First-principles data

## LaAs [Pm-3m]
HSE06 results
computed E_g: 0.00 eV

## CoFePdNi [P2/m]
optB88-vdW results
computed E_g: 0.00 eV

## BiMoN3 [Ama2], +2% uniaxial strain along [100]
HSE06 results
computed E_g: 1.37 eV

## trigonal FeOsSrO6 [P-31m]
PBEsol+DMFT results
remark: not the ground state
computed E_g: 0.32 eV

## HfSnSe4 [Imm2]
HSE06 results
computed E_g: 0.83 eV

## cubic tricesium hexafluoroscandate [Fm-3m]
HSE06 results
computed E_g: 8.38 eV

## trigonal Ag2Mg2Sr3Sb4 [P-3m1]
HSE06 results
computed E_g: 0.69 eV

## rhombohedral Ag6AsPO8 [R3], under biaxial strain of -4.5% in the (10-10) plane, other dimensions fixed
GW (G0W0 from PBE) results
computed E_g: 1.25 eV

## MnPtBi2O8 [Cmmm]
HSE06 results
computed E_g: 0.00 eV

## RuO4 [C2/c]
evGW0@PBEsol results
computed E_g: 5.20 eV

## tetragonal MnRb2CsO4 [I-42m], under 1.5 GPa
HSE06 results
computed E_g: 3.78 eV

## monoclinic Cd2K2STeSe [Cm], +0.75% equibiaxial strain in (001)
vdW-DF2 results
computed E_g: 1.25 eV

## rhombohedral GaIn6As2Sb5 [R3m]
HSE06 results
computed E_g: 0.00 eV

## cubic RuK2I6 [Fm-3m]
r2SCAN results
computed E_g: 0.00 eV

## tetragonal TaCrF6 [P4/mmm], P4/mmm configuration, 67% heteroatomic pairs
r2SCAN results
computed E_g: 0.00 eV

## monoclinic SnMgP2O8 [C2/m], +0.5% equibiaxial strain in (010)
r2SCAN results
computed E_g: 3.74 eV

## CdAl2O4 [Imma], +3% biaxial strain in the (001) plane
DSH results
computed E_g: 5.02 eV

## trigonal HfWS2Te2 [P-3m1], in the unit cell of WMoS2Te2
r2SCAN+D3(BJ) results
computed E_g: 0.00 eV

## cubic CuPt7 [Fm-3m], +3% equibiaxial strain in (001)
HSE06 results
computed E_g: 0.00 eV

## orthorhombic germanium(II) sulfide [Pnma], sheared by +5.4% between the [100] and [010] axes
HSE06 results
computed E_g: 1.68 eV
experimental value: unstrained GeS (Pnma): band gap 1.6 eV

## orthorhombic Mg4SeSTe2 [Ama2]
PBEsol results
computed E_g: 1.71 eV

## MnWP2 [P63/mmc]
PBEsol results
computed E_g: 0.00 eV

## triclinic C8H12N4 [P-1], under 2 GPa
vdW-DF-cx results
computed E_g: 2.82 eV

## BBr3 [P63/m], at 8 GPa
B3LYP results
computed E_g: 4.53 eV